First-principles data

1. interstitial H near the interface of Al2O3 on cation-terminated In0.5Ga0.5As(001), 0.6 Å into the amorphous Al2O3 from interface 1, the upper cation-terminated (001) face of In0.5Ga0.5As against Al2O3, bonded to 1 O at charge +1, bonded to 1 O at charge -1: DFT-r2SCAN (remark: one site in one model; shallow levels aren't counted) stable charge across the gap of In0.5Ga0.5As 1 e